Calculated properties

Crystal  Space group  Method  Remark  Formation energy [eV per atom]
triclinic C<sub>7</sub>H<sub>6</sub>N<sub>4</sub>Se<sub>3</sub>  #2  rVV10  -  0.1
monoclinic PtPd<sub>4</sub>Se  #12  vdW-DF-cx  doubtful: it includes the strain energy of another functional's geometry  -0.1
monoclinic Mo<sub>2</sub>TaTe<sub>6</sub>  #12  r²SCAN  doubtful: it includes the strain energy of another functional's geometry  -0.3
orthorhombic Ni<sub>2</sub>Ba<sub>3</sub>O<sub>5</sub>  #65  PBEsol  -  -1.9
tetragonal Ga<sub>2</sub>CdHf  #123  r²SCAN  -  -0.3
Pb2GeBeTe4  Cmmm  PET-OMat-S (machine-learned potential)  -  -0.1
monoclinic B<sub>8</sub>N<sub>2</sub>AsP<sub>3</sub>Sb<sub>2</sub>  #5  SCAN  doubtful: it includes the strain energy of another functional's geometry  -0.1
hexagonal AlPt<sub>2</sub>Y  #194  MS-PBEl  -  -1.2
tetragonal NiCoZr<sub>4</sub>  #97  HSE06  -  -0.1
tetragonal Ni<sub>2</sub>PtCoSi<sub>4</sub>  #107  MS-B86bl  doubtful: it includes the strain energy of another functional's geometry  -0.3
hexagonal NiPt<sub>2</sub>La<sub>3</sub>Mg<sub>3</sub>  #189  vdW-DF2  doubtful: it includes the strain energy of another functional's geometry  -0.8
rhombohedral ordered GaTe<sub>0.5</sub>Se<sub>0.25</sub>S<sub>0.25</sub>  #160  rVV10  -  -0.4